crystal	symmetry	system	method	remark	result	experiment
an isolated pair of neutral In and Sb atoms	-	lowest electronic state found, spin-unrestricted	scalar-relativistic MP2	less sure, as one determinant describes the pair poorly; unlike r2SCAN's	net number of unpaired electrons at 0.9 Å 2	-
the aqueous cleavage of the Si-H bond of SiH(SiH3)2-H (a cluster model of silicon) by HF2⁻	-	1 further explicit water, etchant at 1 mol/L, associative path	r²SCAN-D4/SMD//B3LYP-D4	this method missed its lab check; B3LYP-D4 and ωB97M-V disagree, so the saddle may be misplaced; with so few waters the separated reactants lie too high, so the etchant seems too reactive	Δ‡G at 25 °C (greatest increase from the reactants or any preceding local minimum) 87.2 kJ mol⁻¹; lg(k/s⁻¹) per bond from Eyring theory at 25 °C and c(etchant) = 1 mol/L -2.5	-
gas-phase dissociative ionization e⁻ + TiCp(NH2)2 → Ti(NH2)2 + Cp⁺ + 2 e⁻	-	-	r²SCAN-D4//ωB97X-D3(BJ)	not checked against measurements	minimum energy thermochemically required for the reaction at 0 K 12.29 eV	-
TiSi2 (titanium disilicide)	Fddd	F diffusing interstitially	r²SCAN+rVV10 on rescaled r²SCAN geometries	not checked against measurements	classical energy barrier to three-dimensional migration (no ZPE) 0.58 eV; E_m for 3D diffusion (incl. r2SCAN ZPE) 0.58 eV	-
RhCl(CO) adsorbed on Si-terminated MnP-type RhSi(011) (axes b < a < c)	-	-	rev-vdW-DF2	this method missed its lab check; some starts fell apart, so it may be short-lived	E_f [Rh(s)/CH4(g)/H2O(g)/HCl(g)/H2(g) references] 0.16 eV	-
a-Al2O3 slab with 7.2 surface OH per nm²	-	full inhibitor layer of pinacolborane (bound by HBpin + H* → BC6H12O2* + H2), 1.11 nm² cell, 2.7 molecules per nm²	r²SCAN+rVV10	this method missed its lab check on layers' densities and losses; one patch of a glass that a learned potential made; the slab has a lower form	average reaction energy per molecule -1.68 eV; reaction energy of re-inserting the least stable molecule into the layer -1.53 eV	-
Ta + F⁺ dissociation channel of gas-phase TaF⁺	-	-	ωB97M-V//ωB97X-D3(BJ)	not checked against measurements; includes a large, rough spin-orbit shift; an atom's spin-orbit lowering may be too small	D(0 K) 15.60 eV	-
4H-SiC (P63mc) with Bi on 2.08% of the Si sites (1.0×10²¹ cm⁻³)	-	periodic array of neutral dopants, site beside 4 C (quasi-cubic), at the undoped r2SCAN lattice, site symmetry 3m, no spin-orbit coupling	HSE06 on r²SCAN geometries	not checked against measurements; another form is close in energy, and other methods may prefer it	fraction of the conduction band edge state on bismuth 5.9 %; E_c(minority spin) − E_c(majority spin) 0.036 eV	-
p(2×1)-O/Mo(110) (0.5 ML, threefold hollow)	-	surface Mo atom (bonded to O, H and 10 Mo; 1.1 Å below the adsorbate-free surface's top heavy atom) beside intact adsorbed B2H6, coverage 0.89 per nm²	r²SCAN on r²SCAN+rVV10 geometries	at best metastable, as a reacted form is lower	Q_Bader of Mo (ground state) 0.41 e; Bader charge of Mo with the core hole (hole charge included) -0.02 e	-
amorphous Ga-Zn oxide (Ga:Zn = 1:2)	-	Zn atom (bonded to 4 O; 3.11 Å from the defect) at an O vacancy holding one H (charge +1; as H on metal; the missing O was bonded to 2 Ga and 1 Zn; nearest metals Ga at 1.7 Å, Zn at 2.9 Å, Ga at 3.0 Å, Zn at 3.4 Å and Zn at 3.4 Å)	r2SCAN meta-GGA	such values missed their lab check; a learned potential made the glass	nuclear quadrupole coupling constant C_Q of ⁶⁷Zn -18.2 MHz; electric-field-gradient (EFG) asymmetry η 0.47	-
cubic cobaltosic oxide	-	-	rev-vdW-DF2	not checked against measurements; open d shells are described poorly without a U	formation energy from the elements -1.17 eV/atom	formation enthalpy = -891 kJ/mol, or -1.32 eV/atom (298 K)
the reaction CH3CH* → CH3C* + H* on Si-terminated HfSi(210) (axes b < c < a)	-	-	r²SCAN+rVV10//rev-vdW-DF2	not checked against measurements	reaction energy at infinite separation of the adsorbed species 0.44 eV	-
gas-phase reaction GaMe2F → GaMeF + Me	-	-	ωB97M-V//PBE0-D3(BJ)	not checked against measurements	enthalpy of bond dissociation at 298 K 314.6 kJ mol⁻¹; ΔG_rxn at 298 K and 1 bar 269 kJ mol⁻¹; ΔG_rxn at 500 K and 1 bar 236 kJ mol⁻¹; ΔG_rxn at 700 K and 1 bar 204 kJ mol⁻¹	-
the aqueous cleavage of the Hf-O bond of Hf(OH)3-OHf(OH)3 (a cluster model of HfO2) by acetic acid	-	3 further explicit waters, etchant at 1 mol/L, a path on which the metal first binds the new group	ωB97M-V/SMD//B3LYP-D4	this method missed its lab check; includes the metal's uptake of water; the metal may hold too few waters; forms with a further bridge, which can be much lower, were left out	electronic energy ΔE of the prereaction complex referenced to the free reactants -164.8 kJ mol⁻¹; electronic energy change from the separated reactants to the first transition state (forming the Hf-O bond) -155.0 kJ mol⁻¹; relative electronic energy of IM1 with the bond uncleaved and a new non-water group on the metal center (separated reactants as zero) -207.1 kJ mol⁻¹; electronic energy of the second transition state (hydrogen transfer) with respect to the isolated reactants -171.0 kJ mol⁻¹; electronic energy, with respect to the isolated reactants, of the second intermediate with the bond unbroken and a new group other than H2O bound to the metal centre -168.4 kJ mol⁻¹; electronic energy of TS3 (Hf-O bond cleavage) relative to the separated reactants -162.5 kJ mol⁻¹	-
the gas-phase dissociative ionization e⁻ + SnMeF → SnF⁺ + CH3 + 2 e⁻	-	-	PBE0-D3(BJ)//ωB97X-D3(BJ)	not checked against measurements	minimum energy thermochemically required for the reaction at 0 K 9.65 eV	-
interstitial fluorine just below the silicon-terminated (111) surface of CoSi2	-	the most weakly bound atom of an adsorbed layer of 10.1 F atoms/nm² (5 per cell), with the others left on the surface, most stable site 2.58 to 5.16 Å deep	RPBE on rescaled rev-vdW-DF2 geometries	the same calculation in rev-vdW-DF2 missed its lab check on pure metals; the thin clean slab is slightly more stable with its upper planes slid	E_rel with respect to F_ads 3.65 eV	-